Calculated properties

Calculations on a Ga dangling bond back-bonded to three N atoms near the interface of SiO₂ on the polar faces of GaN (0.7 Å into the GaN from interface 1, the Ga face, (0001), of GaN against SiO2, total charge 0, reaction: Ga• + H2S → Ga-SH + H) with HISS (remark: one path at one site in one model; the dangling bond's spin starts on another atom; a route with other bond changes is lower; the released atom ends up bonded, not free; not checked against measurements) yield a forward barrier of 1.76 eV and a reverse barrier of 1.11 eV.
With r2SCAN+rVV10, we obtain for a threefold-coordinated Si atom with one dangling bond and three Si neighbours, near the interface between HfO₂ and Si(001) (0.7 Å into the Si from interface 2, the lower (001) face of Si against HfO2, total charge 0, reaction: Si-F + H2O → Si-OH + HF) (remark: one path at one site in one model; an end point may not be fully relaxed; more than one step, with one saddle converged; the path dips below its start; not checked against measurements) a forward barrier of 0.84 eV.
Calculations on an O vacancy near the Al₂O₃/As-terminated In₀.₅Ga₀.₅As(001) interface (1.8 Å into the amorphous Al2O3 from interface 1, the upper As-terminated (001) face of In0.5Ga0.5As against Al2O3, total charge +2, reaction: H in the O vacancy + H on a nearby anion → the vacancy + H2) with HISS (remark: one path at one site in one model; the H2 is bound to the site; the reactants have a lower arrangement; not checked against measurements) yield a forward barrier of 0.55 eV and a reaction energy (final less initial state) of 0.16 eV.
Calculations on a Si dangling bond (backed by two Si and one Ge, a centre of the Pb family) near the interface of SiO₂ on Si₀.₇₅Ge₀.₂₅(001) strained to the silicon lattice (0.9 Å into the Si0.75Ge0.25 from interface 1, total charge 0, reaction: Si-H + NH3 → Si-NH2 + H2) with RPBE (remark: one path at one site in one model; not checked against measurements) yield a forward barrier of 1.29 eV, a reverse barrier of 1.14 eV and a reaction energy (final less initial state) of 0.15 eV.
With HSE06 hybrid DFT, we obtain for a near-interface N dangling bond with mixed back bonds (two Al, one Ga) for SiO₂ on polar-oriented Al₀.₂₅Ga₀.₇₅N (0.8 Å into the Al0.25Ga0.75N from interface 2, the N face, (000-1), of Al0.25Ga0.75N against SiO2, total charge 0, reaction: N-H + H′2 → N-H′ + HH′) (remark: one path at one site in one model; not checked against measurements) a forward barrier of 1.55 eV, a reverse barrier of 1.55 eV and a reaction energy (final less initial state) of 0.00 eV.
Calculations on a threefold-coordinated Si atom with one dangling bond and three C neighbours, near the interface between SiO₂ and the polar (0001) and (000-1) faces of 4H-SiC (model no. 3) (0.6 Å into the 4H-SiC from interface 1, the Si face, (0001), of 4H-SiC against SiO2, total charge 0, reaction: Si• + NH3 → Si-NH2 + H) with RPBE (remark: one path at one site in one model; the bonds that change differ from those named; the released atom ends up bonded, not free; not checked against measurements) yield a forward barrier of 0.72 eV, a reverse barrier of 1.42 eV and a reaction energy (final less initial state) of -0.70 eV.
With r2SCAN meta-GGA, we obtain for near-interface V_O, monoclinic HfO₂(001) on amorphous SiO₂ (0.6 Å into the amorphous SiO2 from interface 1, total charge +2, reaction: H in the O vacancy + H on a nearby anion → the vacancy + H2) (remark: one path at one site in one model; not checked against measurements) a forward barrier of 0.58 eV, a reverse barrier of 1.34 eV and a reaction energy (final less initial state) of -0.76 eV.
Calculations on a •N≡Al3 center near the interface of Al₂O₃ on Al₀.₂₅Ga₀.₇₅N(0001) (1.1 Å into the Al0.25Ga0.75N from interface 2, the N face, (000-1), of Al0.25Ga0.75N against Al2O3, total charge 0, reaction: N-H + H′2 → N-H′ + HH′) with HISS (remark: one path at one site in one model; not checked against measurements) yield a forward barrier of 2.23 eV, a reverse barrier of 2.23 eV and a reaction energy (final less initial state) of 0.00 eV.
Calculations on a threefold-coordinated Ge atom with one dangling bond and three Ge neighbours, near the interface between Al₂O₃ and Ge(001) (0.7 Å into the Ge from interface 1, the upper (001) face of Ge against Al2O3, total charge 0, reaction: Ge-H + H′2 → Ge-H′ + HH′) with RPBE (remark: one path at one site in one model; an end point may not be fully relaxed; more than one step, with one saddle converged; the path dips below its start; HSE06 and r2SCAN have different tops; not checked against measurements) yield a forward barrier of 0.81 eV.
Calculations on germanium dangling bond with two Ge neighbors and one O neighbor, near the interface between Ge(001) and GeO₂ (0.9 Å into the Ge from interface 1, total charge 0, reaction: Ge-F + H2O → Ge-OH + HF) with HISS (remark: one path at one site in one model; more than one step, with one saddle converged; not checked against measurements) yield a forward barrier of 0.90 eV and a reverse barrier of 0.77 eV.